formula & space group & case & functional & remark & result \\
\hline
vacancy-ordered double perovskite Cs$_{2}$I$_{6}$Pd & - & - & HSE06+SOC & - & undoped carriers of each sign (300 K) 1.5e+16 per cm³ \\
orthorhombic O$_{8}$Sn$_{3}$Ti & Immm & $\mathrm{Ti_{i}}$ defect, at the chemical potential limit most favorable to the defect & r2SCAN with HSE06 band edges & further charges may be stable & formation energy with Fermi level at valence band top (charge +2) -1.80 eV \\
hexagonal Ag$_{2}$F$_{6}$Hf & P-62m & $\mathrm{Sc_{Hf}}$ defect, at the chemical potential limit most favorable to the defect & r2SCAN with HSE06 band edges & further charges may be stable & formation energy with Fermi level at valence band top (charge 0) 0.05 eV; formation energy with Fermi level at valence band top (charge -1) 1.94 eV \\
orthorhombic NiSiU & Pnma & - & r²SCAN & - & sizes of spin moments (with spin-orbit coupling, U) 1.83 μB \\
olivine-type Ca$_{2}$S$_{4}$Sn & - & holes & r2SCAN+SOC & - & highest power factor over relaxation time (600 K) 19 ×10¹⁰ W/(m K² s); highest power factor over relaxation time (900 K) 24 ×10¹⁰ W/(m K² s) \\
hexagonal FrGaGe & P-6m2 & - & r²SCAN & - & field gradient Vzz (Ge) 1.16 ×10²¹ V/m²; quadrupole coupling size (Ge) 5.51 MHz; highest NQR line (Ge) 0.918 MHz \\
tetragonal AuFr$_{5}$O$_{2}$Te & P4/mmm & - & r2SCAN+rVV10 & - & field gradient Vzz (Au) -61.3 ×10²¹ V/m²; field gradient's asymmetry (Au) 0.00; quadrupole coupling size (Au) 810 MHz; highest NQR line (Au) 405 MHz \\
monoclinic IrK$_{3}$O$_{6}$Sr$_{2}$ & C2/m & - & r²SCAN & - & quadrupole coupling size (Ir) 414 MHz; highest NQR line (Ir) 207 MHz \\
orthorhombic Cl$_{3}$CsPd & Ibam & holes & HSE06+SOC & The holes are so heavy that they may hop rather than move in bands, which the calculation assumes & highest power factor over relaxation time (300 K) 4.0 ×10¹⁰ W/(m K² s); highest power factor over relaxation time (600 K) 4.0 ×10¹⁰ W/(m K² s); highest power factor over relaxation time (900 K) 4.0 ×10¹⁰ W/(m K² s) \\
monoclinic Ag$_{2}$AuBa$_{8}$ & C2/m & - & r²SCAN & - & field gradient Vzz (Ag) -3.79 ×10²¹ V/m²; field gradient's asymmetry (Ag) 0.83; field gradient Vzz (Au) -11.7 ×10²¹ V/m²; field gradient's asymmetry (Au) 0.89; quadrupole coupling size (Au) 155 MHz; highest NQR line (Au) 87.4 MHz \\
CsAlF4·2H2O & C2/c & holes & HSE06+SOC & The holes are so heavy that they may hop rather than move in bands, which the calculation assumes & highest power factor over relaxation time (300 K) 5.4 ×10¹⁰ W/(m K² s); highest power factor over relaxation time (600 K) 5.7 ×10¹⁰ W/(m K² s); highest power factor over relaxation time (900 K) 5.6 ×10¹⁰ W/(m K² s) \\
triclinic C$_{20}$H$_{14}$I$_{2}$N$_{4}$O$_{2}$ & P-1 & - & r2SCAN+rVV10 shifted to the HSE06 gap & - & Abbe number 9.4 \\
tetragonal Ru$_{3}$Ti$_{5}$ & P4/mmm & - & r²SCAN & - & electrons outside the atoms per formula unit 0.16 \\
orthorhombic Cu$_{5}$Pt$_{2}$Zn & Pbam & - & r²SCAN & - & field gradient Vzz (Pt) -4.43 ×10²¹ V/m²; field gradient's asymmetry (Pt) 0.09 \\
Mg2IrGa & P63/mmc & - & r²SCAN & - & field gradient Vzz (Ir) -3.56 ×10²¹ V/m²; field gradient's asymmetry (Ir) 0.00 \\
monoclinic AuFe$_{2}$I$_{8}$Tl & C2/m & 197Au Mössbauer spectrum & r2SCAN+rVV10 & - & quadrupole splitting (Au) -1.48 mm/s; field gradient Vzz (Au) -13.4 ×10²¹ V/m²; field gradient's asymmetry (Au) 0.46 \\